Q: What does MACE-MPA-0+D3(BJ) (machine-learned potential) give for ScTa₃O₉ (#62) (remark: without LO-TO splitting)?
A: The highest Γ-point phonon frequency is 889 1/cm.

Q: What does DFT-r2SCAN give for Ag₈Li (#164) (-2.25% uniaxial strain along [0001])?
A: The average transverse strain is 0.615 %.

Q: What does Stillinger-Weber (force field) give for ordered Cd₀.₈Zn₀.₂S (#160)?
A: The lowest optical phonon frequency at Γ (imaginary shown as negative) is 51.62 1/cm.

Task: estimate the PET-OMat-S (machine-learned potential) result for BaAu₂As₂ (#11).
Answer: formation energy per atom -0.56 eV/atom